When the (010) surface plane of InBiTe (Pnma, no. 62) (thickness t = 4.4 Å) is calculated with vdW-DF3-opt2, the calculated bandgap energy is 0.00 eV.

When lanthanum-site barium in Rb₃LaCl₆ (R3̄, no. 148) (sublattice concentration 1/4) is calculated with SOGGA, the total spin moment per cell is 1.004 μB and the largest single-site spin moment (m_max) is 0.094 μB.

When Lu substituting for Sc (4-fold site) in Sc5Si2Sb (Fmmm) (1 in 20) is calculated with r2SCAN+SOC, the density of states N(E) averaged over approximately EF ± 0.4 eV is 1.074 states/eV per atom.

When the (101̄0) surface plane of Sc₄RhPd₂Au (R3̄m, no. 166) (thickness t = 4.0 Å) is calculated with r²SCAN, the mean nearest-neighbour (NN) spacing is 2.601 Å, the vertical distance between the film's topmost and bottommost nuclei is 2.897 Å and the shortest interatomic distance d_min is 2.394 Å.